gaseous CoCl2(PH3) by PBE0-D3(BJ) => shortest Co-Cl distance, centre to ligand 2.133 angstrom, d_max(Co-Cl), center to ligand 2.144 angstrom, r(Co-P) between the central atom and the ligand 2.394 angstrom, IAO net atomic charge on the central cobalt atom 1.12 e, net atomic charge of the central cobalt atom by Bader partitioning 1.08 e